Computed values

r2SCAN+rVV10 run on Y6Sb3AsS2 [C2/m] (remark: metallic, and in good metals electrons carry most of the heat) finished: bulk/shear modulus ratio = 1.56, compressional wave velocity = 5.06 km/s, shear wave velocity = 2.97 km/s, average sound velocity = 3.30 km/s, Debye characteristic temperature = 332 K, minimum lattice thermal conductivity κ_min = 0.70 W/m·K
r2SCAN+U run on BaMn2Fe4O11 [Cc] finished: bulk/shear modulus ratio = 2.00, compressional wave velocity = 7.14 km/s, shear wave velocity = 3.91 km/s, average sound velocity = 4.36 km/s, Debye characteristic temperature = 586 K, minimum lattice thermal conductivity κ_min = 1.7 W/m·K
r2SCAN+rVV10 run on AuVO4 [Cc] finished: bulk/shear modulus ratio = 2.37, compressional wave velocity = 2.93 km/s, shear wave velocity = 1.52 km/s, average sound velocity = 1.70 km/s, Debye characteristic temperature = 206 K, minimum lattice thermal conductivity κ_min = 0.55 W/m·K
r2SCAN+U run on Ce(OH)2Cl [P21/m] finished: bulk/shear modulus ratio = 2.02, compressional wave velocity = 4.55 km/s, shear wave velocity = 2.48 km/s, average sound velocity = 2.77 km/s, Debye characteristic temperature = 350 K, minimum lattice thermal conductivity κ_min = 0.95 W/m·K
r²SCAN run on La4Pd3Cu [Pmm2] (remark: metallic, and in good metals electrons carry most of the heat) finished: bulk/shear modulus ratio = 4.56, compressional wave velocity = 3.29 km/s, shear wave velocity = 1.36 km/s, average sound velocity = 1.54 km/s, Debye characteristic temperature = 155 K, minimum lattice thermal conductivity κ_min = 0.38 W/m·K
r2SCAN+rVV10 run on C12H32Cl2MgN4O6 [P-1] finished: bulk/shear modulus ratio = 2.53, compressional wave velocity = 3.91 km/s, shear wave velocity = 1.99 km/s, average sound velocity = 2.23 km/s, Debye characteristic temperature = 320 K, minimum lattice thermal conductivity κ_min = 1.0 W/m·K
r²SCAN run on Nb2CrMn [Fm-3m] (remark: metallic, and in good metals electrons carry most of the heat) finished: bulk/shear modulus ratio = 2.70, compressional wave velocity = 6.00 km/s, shear wave velocity = 2.99 km/s, average sound velocity = 3.35 km/s, Debye characteristic temperature = 409 K, minimum lattice thermal conductivity κ_min = 1.1 W/m·K
r²SCAN run on Ca3Co4As4 [I-43m] (remark: metallic, and in good metals electrons carry most of the heat) finished: bulk/shear modulus ratio = 1.76, compressional wave velocity = 5.41 km/s, shear wave velocity = 3.07 km/s, average sound velocity = 3.42 km/s, Debye characteristic temperature = 393 K, minimum lattice thermal conductivity κ_min = 0.96 W/m·K
r²SCAN run on LaNi4ZnGa2 [R-3m] (remark: metallic, and in good metals electrons carry most of the heat) finished: bulk/shear modulus ratio = 3.65, compressional wave velocity = 4.47 km/s, shear wave velocity = 2.00 km/s, average sound velocity = 2.26 km/s, Debye characteristic temperature = 273 K, minimum lattice thermal conductivity κ_min = 0.78 W/m·K
r²SCAN run on Y2IrAu [P4/mmm] (remark: metallic, and in good metals electrons carry most of the heat) finished: bulk/shear modulus ratio = 3.27, compressional wave velocity = 3.78 km/s, shear wave velocity = 1.76 km/s, average sound velocity = 1.98 km/s, Debye characteristic temperature = 212 K, minimum lattice thermal conductivity κ_min = 0.53 W/m·K
r²SCAN run on LaMn2PN [Cmcm] (remark: metallic, and in good metals electrons carry most of the heat) finished: bulk/shear modulus ratio = 1.34, compressional wave velocity = 5.86 km/s, shear wave velocity = 3.59 km/s, average sound velocity = 3.96 km/s, Debye characteristic temperature = 472 K, minimum lattice thermal conductivity κ_min = 1.2 W/m·K
r²SCAN run on Li2CdGe [Fm-3m] (remark: metallic, and in good metals electrons carry most of the heat) finished: bulk/shear modulus ratio = 2.66, compressional wave velocity = 3.65 km/s, shear wave velocity = 1.83 km/s, average sound velocity = 2.05 km/s, Debye characteristic temperature = 241 K, minimum lattice thermal conductivity κ_min = 0.63 W/m·K